DFT results

PtAl₂ (space group No. 225) (fluorite-type structure, under a constant hydrostatic pressure of 4 GPa, in tension along [111], other stresses relaxed, stress and strain counted from the hydrostatic state) was studied in r2SCAN, where its deformation enthalpy at 1% elongation equals 0.7 meV/atom, its deformation enthalpy at 2.5% elongation equals 4.3 meV/atom, its deformation enthalpy at 5% elongation equals 16.3 meV/atom, its deformation enthalpy at 7.5% elongation equals 35.6 meV/atom, its deformation enthalpy at 10% elongation equals 60.4 meV/atom and its deformation enthalpy at 12.5% elongation equals 89.3 meV/atom.